Calculated properties

r2SCAN and r2SCAN+rVV10 run on Y2SnTe4 in C2/m finished: electronic permittivity = 10.9, ionic permittivity = 19.3, refractive index = 3.31, birefringence = 0.328, reflectance below the gap = 0.287, electronic polarisability = 45.0 Å³ per formula unit
HSE06 hybrid DFT run on chalcopyrite SnBeP2 finished: electronic permittivity = 9.36, refractive index = 3.06, birefringence = 0.076, reflectance below the gap = 0.257, electronic polarisability = 14.0 Å³ per formula unit
HSE06 hybrid DFT run on DyCuW2O8 in P-1 finished: electronic permittivity = 4.39, refractive index = 2.10, birefringence = 0.198, reflectance below the gap = 0.125, electronic polarisability = 19.5 Å³ per formula unit
r2SCAN and r2SCAN+rVV10 run on tetragonal C9H20Br5N in I-4, tetragonal finished: electronic permittivity = 3.14, ionic permittivity = 1.46, refractive index = 1.77, birefringence = 0.048, reflectance below the gap = 0.077, electronic polarisability = 39.6 Å³ per formula unit
r2SCAN+U and HSE06 run on BaDy2NiO5 in Immm finished: electronic permittivity = 4.13, ionic permittivity = 17.3, refractive index = 2.03, birefringence = 0.035, reflectance below the gap = 0.116, electronic polarisability = 15.0 Å³ per formula unit
r2SCAN meta-GGA run on cubic Ru4ThP12 in Im-3, cubic finished: electronic permittivity = 17.7, ionic permittivity = 19.7, refractive index = 4.21, birefringence = 0.000, reflectance below the gap = 0.379, electronic polarisability = 53.3 Å³ per formula unit
r2SCAN meta-GGA run on rhombohedral W2Ba3O9 in R-3m, rhombohedral (remark: has imaginary modes) finished: electronic permittivity = 4.49, refractive index = 2.12, birefringence = 0.133, reflectance below the gap = 0.129, electronic polarisability = 25.5 Å³ per formula unit, highest polar longitudinal frequency = 882 cm-1
r2SCAN meta-GGA run on tetragonal PdK2H4 in I4/mmm, tetragonal finished: electronic permittivity = 2.74, ionic permittivity = 2.77, refractive index = 1.66, birefringence = 0.055, reflectance below the gap = 0.061, electronic polarisability = 11.4 Å³ per formula unit
r2SCAN+U and HSE06 run on rhombohedral WMnMg2O6 in R3, rhombohedral finished: electronic permittivity = 4.25, ionic permittivity = 12.1, refractive index = 2.06, birefringence = 0.012, reflectance below the gap = 0.120, electronic polarisability = 13.5 Å³ per formula unit
r2SCAN+U and HSE06 run on orthorhombic FePO4 in Pbca, orthorhombic finished: electronic permittivity = 2.69, ionic permittivity = 2.53, refractive index = 1.64, birefringence = 0.048, reflectance below the gap = 0.059, electronic polarisability = 8.20 Å³ per formula unit [experiment: FePO4 (heterosite, Pnma): refractive index 1.91 (at 589 nm, greatest principal value, natural mineral, may contain Mn)]
r2SCAN meta-GGA run on barite (BaSO4) finished: electronic permittivity = 2.73, ionic permittivity = 8.26, refractive index = 1.65, birefringence = 0.015, reflectance below the gap = 0.060, electronic polarisability = 7.61 Å³ per formula unit [experiment: refractive index 1.636 (barite), size of the birefringence 0.012 (baryte, single crystal, at 589 nm)]
HSE06 hybrid DFT run on monoclinic MoBi3O7 in C2, monoclinic finished: electronic permittivity = 6.30, refractive index = 2.51, birefringence = 0.155, reflectance below the gap = 0.185, electronic polarisability = 24.9 Å³ per formula unit
HSE06 hybrid DFT run on orthorhombic Ca2BiO6As in Cmc21, orthorhombic finished: electronic permittivity = 3.39, refractive index = 1.84, birefringence = 0.129, reflectance below the gap = 0.087, electronic polarisability = 15.5 Å³ per formula unit
r2SCAN and r2SCAN+rVV10 run on monoclinic Ga2Ag2Te3Se in C2, monoclinic finished: electronic permittivity = 9.43, ionic permittivity = 2.34, refractive index = 3.07, birefringence = 0.021, reflectance below the gap = 0.259, electronic polarisability = 40.4 Å³ per formula unit
r2SCAN meta-GGA run on trigonal Sr2BaO3 in P-3m1, trigonal finished: electronic permittivity = 3.68, ionic permittivity = 20.7, refractive index = 1.92, birefringence = 0.002, reflectance below the gap = 0.099, electronic polarisability = 12.5 Å³ per formula unit
r2SCAN and HSE06 run on Cu2VO3(PO4) in Cm finished: electronic permittivity = 3.69, ionic permittivity = 4.55, refractive index = 1.92, birefringence = 0.203, reflectance below the gap = 0.099, electronic polarisability = 14.9 Å³ per formula unit